Calculated properties

DFT-PBEsol gives polar o-HfO2 with 6.25% of the cations replaced by Ti (epitaxial constraint: polar phase (001), biaxial strain +1%, orientation of lowest energy for this phase, 1 SQS, Hf30Ti2O64) (remark: not checked against measurements) an energy referenced to the polar Pca21 film of -4.6 meV per formula unit. r2SCAN+rVV10 predicts that antipolar orthorhombic (Pbca) HfO2 with Gd on 6.25% of the cation sites and compensating vacancies on 1.56% of the O sites (clamped to the polar phase's (001) plane at +1% biaxial strain, in its own lowest orientation, one quasi-random Hf30Gd2O63 cell) (remark: not checked against measurements) has an energy referenced to the polar Pca21 film of -18.5 meV per formula unit. DFT-PBEsol gives antipolar orthorhombic Pbca ZrO2 with a cerium cation fraction of 6.25% (epitaxial constraint: polar phase (001), biaxial strain +3%, orientation of lowest energy for this phase, 1 SQS, Zr30Ce2O64) (remark: not checked against measurements) an energy referenced to the polar Pca21 film of -14.4 meV per formula unit. r2SCAN+rVV10 gives antipolar orthorhombic Pbca Hf0.5Zr0.5O2 with a cerium cation fraction of 12.5% (epitaxial constraint: polar phase (001), biaxial strain +2%, orientation of lowest energy for this phase, 1 SQS, Hf14Zr14Ce4O64) (remark: not checked against measurements) an energy referenced to the polar Pca21 film of -12.3 meV per formula unit. DFT (r2SCAN) predicts that t-phase HfO2 (P42/nmc) with 6.25% La (cation-site basis) and 1.56% compensating O vacancies (O-site basis) (epitaxial constraint: polar phase (001), biaxial strain -3%, orientation of lowest energy for this phase, 1 SQS, Hf30La2O63) (remark: the same calculation in r2SCAN+rVV10 missed its lab check; the tetragonal cell is distorted, and is tetragonal only on average) has an energy referenced to the polar Pca21 film of 33.8 meV per formula unit. DFT-PBEsol gives Hf0.5Zr0.5O2 + 6.25 at.% Ca (cation basis), orthorhombic Pbca, antipolar, with 3.12% of O sites empty to balance the dopant charge (epitaxial constraint: polar phase (001), biaxial strain +2%, orientation of lowest energy for this phase, 1 SQS, Hf15Zr15Ca2O62) (remark: not checked against measurements) an energy referenced to the polar Pca21 film of -30.3 meV per formula unit. DFT (LDA) gives t-phase ZrO2 (P42/nmc) with 6.25% La (cation-site basis) and 1.56% compensating O vacancies (O-site basis) (epitaxial constraint: polar phase (111), biaxial strain -1%, orientation of lowest energy for this phase, 1 SQS, Zr30La2O63) (remark: the same calculation in r2SCAN+rVV10 missed its lab check) an energy referenced to the polar Pca21 film of -23.4 meV per formula unit. DFT (LDA) predicts that HfO2 with the monoclinic P21/c structure, Lu acceptors on 6.25% of the cation sublattice, O-site vacancies (1.56%) providing charge compensation (epitaxial constraint: polar phase (001), biaxial strain -2%, orientation of lowest energy for this phase, 1 SQS, Hf30Lu2O63) (remark: not checked against measurements) has an energy referenced to the polar Pca21 film of -31.0 meV per formula unit.